Calculated properties

formula, space group, case, theory, remark, result
orthorhombic Mg1 S1 Se1 Zn1, #25, +2% biaxial strain in the (001) plane, HSE06 hybrid DFT, -, cell volume per atom 23.2 Å^3/atom
tetragonal Br1 N1 Zr1, #129, on the lattice of ThNBr, HSE06 hybrid DFT, -, calculated min. direct gap 2.001 eV
Sr3CaRh4Sn4, I4mm, -, HSE06 hybrid DFT, -, DOS near E_F (about ±0.4 eV) 0.499 states/eV per atom; alloy formation enthalpy from the P4/nmm parent compounds SrRhSn and CaRhSn 1.979 meV/atom
rhombohedral Cu1 In1 La1 Pd1, #160, -, DFT (PBEsol), -, ρ × λ (directional average) 11.55 10⁻¹⁶ Ω m²; resistivity–mean free path product in the basal plane 9.572 10⁻¹⁶ Ω m²; ρ_0λ along c 19.67 10⁻¹⁶ Ω m²; Poisson's ratio from the Hill-averaged bulk and shear moduli 0.325; longitudinal wave speed c_L in a polycrystal 3.648 km/s; S-wave velocity of the polycrystalline material 1.859 km/s
LiSr2AsO, P4/mmm, -, DFT (PBEsol), -, cell volume per atom 20.7 Å^3/atom
rhombohedral Ga1 Ge4 In3 O14, #166, -, DFT (PBEsol), -, cell volume per atom 10.3 Å^3/atom
trigonal As1 O6 Sb1 Sr1, #149, -, r2SCAN meta-GGA, without LO-TO splitting, highest Γ-point phonon frequency 708 1/cm
monoclinic Ba2 Br2 Hg1 S2, #12, -, DFT (PBEsol), -, Voigt–Reuss–Hill shear modulus 4.18 GPa; Young's modulus (Voigt–Reuss–Hill average) 11.28 GPa; highest Γ-point phonon frequency of the simulation cell 368.4 1/cm; Poisson's ratio from the Hill-averaged bulk and shear moduli 0.350; longitudinal wave speed c_L in a polycrystal 1.992 km/s; S-wave velocity of the polycrystalline material 0.956 km/s